Simulation summary

formula  space group  case  method  remark  result
monoclinic ZrO2  P2_1/c  C-Mg pair (C(O)–Mg(Zr)), charge -2, at a 3-fold site of O, C1 symmetry, local vibrational mode: the only one  DFT (r2SCAN)  may lie within the host's longitudinal optical band  share of the mode's kinetic energy (on the defect's C) 0.67; share of the mode's kinetic energy (on an O 1.53 Å from the defect's C) 0.19
gas-phase dissociation MgCp2(NH3)⁺ → MgCp(NH3) + Cp⁺  -  -  ωB97M-V//ωB97X-D3(BJ)  not checked against measurements  dissociation energy at 0 K 4.68 eV